{"formula": "ZrTi3O8", "sg": "P1", "case": "neutral O vacancy (site 6 of 8), 24-atom cell", "xc": "GGA-PBE", "calculated widest gap in the density of states around EF [eV]": 2.270, "calculated energy gap between occupied and unoccupied states [eV]": 0.196}
{"formula": "InGaO3", "sg": "R32", "case": "Pb substituting for Ga, 1 in 8", "xc": "GGA-PBEsol", "substitution energy E_sub [eV]": 3.1}
{"formula": "rhombohedral ordered Ba₀.₅Ca₀.₅F₂(112̄0) surface", "sg": "R3̄m", "case": "film 8.3 angstroms in thickness", "xc": "PBE0@PBE", "calculated Eg^dir [eV]": 8.204}
{"formula": "low cristobalite (O₂Si)", "case": "neutral Si vacancy defect (Vac(Si)), 24-atom simulation cell, O-rich chemical potentials", "xc": "r²SCAN", "ΔEf [eV]": 7.5}